Simulation summary

Li4ZnP2 (space group R3m)
functional: r2SCAN
bulk modulus B_0: 54 GPa

tetragonal Lu4S5 (space group I4/m)
functional: PBEsol
mean atomic volume: 21 Å³ per atom